| Formula | Case | Method | Remark | Impurity segregation energy with respect to the substitutional position in bulk Ru (negative = attractive) [eV] |
|---|---|---|---|---|
| Pd at the (21-31) twin boundary in hcp Ru | substituting for Ru 2.1 Å from the boundary plane, one solute atom per 0.93 nm² | r2SCAN meta-GGA | this method missed its lab check | -0.14 |